DFT results

GGA-PBEsol gives Ti5CuNi2 [I4/mmm] (remark: doubtful: the average over energy may be far from the value at the Fermi level itself, and can even change the other way) a density of states N(E) averaged over approximately EF ± 0.4 eV of 1.490 states/eV per atom.
r²SCAN predicts that a nickel substitutional on palladium (Ni_Pd) (site 4 of 7) in Pt5Pd7 [Cm, monoclinic] (on 1 of 21 sublattice sites) has a density of states N(E) averaged over approximately EF ± 0.4 eV of 1.336 states/eV per atom and a spin polarization P close to the Fermi level of -19.40 %.
optPBE-vdW gives Mg3Pt3Al2 [P6_3/mcm, hexagonal] a density of states N(E) averaged over approximately EF ± 0.4 eV of 0.370 states/eV per atom.
r²SCAN predicts that a neutral O interstitial in LaCuO3 [Imma] (40-atom cell) has a density of states N(E) averaged over approximately EF ± 0.4 eV of 0.362 states/eV per atom.
AM05 predicts that a neutral missing copper atom (v_Cu) in CaNiCuSi2 [I-4m2, tetragonal] (simulation box of 25 atoms) has a density of states N(E) averaged over approximately EF ± 0.4 eV of 0.500 states/eV per atom.
HSE gives Sc3ZnAl3Ge2 [P31m, trigonal] a density of states N(E) averaged over approximately EF ± 0.4 eV of 0.350 states/eV per atom.
HSE gives a bismuth substitutional on selenium (Bi_Se) in ordered Sc2Se0.5Te2.5 [C2/m, monoclinic] (on 1 of 4 sublattice sites) a density of states N(E) averaged over approximately EF ± 0.4 eV of 0.171 states/eV per atom.
BLYP predicts that a zirconium substitutional on lanthanum (Zr_La) in Ba3Mg4La [P4/mmm, tetragonal] (on 1 of 4 sublattice sites) has a density of states N(E) averaged over approximately EF ± 0.4 eV of 0.958 states/eV per atom.
mBEEF gives Si substituting for Bi in Ag4BiSb [F-43m] (1 in 4) a density of states N(E) averaged over approximately EF ± 0.4 eV of 0.399 states/eV per atom.
r²SCAN gives Ni2GaGeO6 [R3, rhombohedral] a density of states N(E) averaged over approximately EF ± 0.4 eV of 0.215 states/eV per atom, a spin polarization P close to the Fermi level of 99.75 % and a maximum atom-resolved spin moment of 1.381 μB.
WC predicts that Ti substituting for Fe in L12 Ni3Fe [Pm-3m] (25% Ti) has a density of states N(E) averaged over approximately EF ± 0.4 eV of 0.823 states/eV per atom, a spin polarization P close to the Fermi level of -42.25 %, a total spin moment per cell of 14.32 μB and a maximum atom-resolved spin moment of 2.909 μB.
r²SCAN+D3(BJ) predicts that a niobium substitutional on tantalum (Nb_Ta) in 2H-tantalum diselenide (on 1 of 8 sublattice sites) (remark: doubtful: the cells may differ in a second way, such as a distortion that only some of them made, so their differences needn't come from the stated change) has a density of states N(E) averaged over approximately EF ± 0.4 eV of 0.569 states/eV per atom.
BEEF-vdW gives a neutral missing calcium atom (v_Ca) in Ca2CoIn8 [P4/mmm, tetragonal] (simulation box of 33 atoms) a density of states N(E) averaged over approximately EF ± 0.4 eV of 0.510 states/eV per atom.
HISS gives a neutral phosphorus-on-platinum antisite (P_Pt) (next to 3 Sb) in ordered LaPtSb0.5P0.5 [P3m1, trigonal] (simulation box of 24 atoms) a density of states N(E) averaged over approximately EF ± 0.4 eV of 0.357 states/eV per atom.
r²SCAN+D3(BJ) gives As substituting for Sb in LaSn2Sb [P4/mmm] (1 in 8) a density of states N(E) averaged over approximately EF ± 0.4 eV of 0.548 states/eV per atom.
r²SCAN predicts that a neutral missing rhodium atom (v_Rh) in IrRh [P4/mmm, tetragonal] (simulation box of 32 atoms) has a density of states N(E) averaged over approximately EF ± 0.4 eV of 1.153 states/eV per atom.
GFN1-xTB (tight binding) predicts that NbMo2ReS8 [Pmm2, orthorhombic] (remark: doubtful: it relaxed to a cell whose proportions differ from the given one's by over 8%) has a density of states N(E) averaged over approximately EF ± 0.4 eV of 0.534 states/eV per atom.
r²SCAN+rVV10 predicts that S substituting for Br (5-fold site) in K2NiBr5 [P4/mmm] (1 in 20) (remark: doubtful: the cells may differ in a second way, such as a distortion that only some of them made, so their differences needn't come from the stated change) has a density of states N(E) averaged over approximately EF ± 0.4 eV of 0.252 states/eV per atom, a spin polarization P close to the Fermi level of 12.01 %, a total spin moment per cell of 3.073 μB and a maximum atom-resolved spin moment of 1.171 μB.
GGA-PBEsol predicts that Mn12W2CrFe [Imm2, orthorhombic] has a density of states N(E) averaged over approximately EF ± 0.4 eV of 1.367 states/eV per atom, a spin polarization P close to the Fermi level of 43.12 %, a polycrystalline shear modulus in the Voigt-Reuss-Hill approximation of 100.9 GPa, an E_Hill of 267.4 GPa, a highest phonon frequency at q = 0 for the cell used in the calculation of 305.1 cm^-1 and a maximum atom-resolved spin moment of 2.357 μB.
HSE predicts that a gold substitutional on palladium (Au_Pd) (next to 3 Cd and 6 La) in LaPdCd [P31m, trigonal] (on 1 of 9 sublattice sites) has a density of states N(E) averaged over approximately EF ± 0.4 eV of 0.600 states/eV per atom.
HSEsol predicts that Ta3W3Mo [R3m, rhombohedral] has a density of states N(E) averaged over approximately EF ± 0.4 eV of 0.503 states/eV per atom.
r²SCAN+SOC gives Ti2Al [I4/mmm, tetragonal] a density of states N(E) averaged over approximately EF ± 0.4 eV of 0.759 states/eV per atom.
optPBE-vdW gives a neutral missing aluminum atom (v_Al) in BaZnAlSi2 [I-4m2, tetragonal] (simulation box of 25 atoms) a density of states N(E) averaged over approximately EF ± 0.4 eV of 0.319 states/eV per atom.
GAM gives a tungsten substitutional on hafnium (W_Hf) in HfNi2ZnAl4 [I4/mmm, tetragonal] (on 1 of 4 sublattice sites) a density of states N(E) averaged over approximately EF ± 0.4 eV of 0.326 states/eV per atom.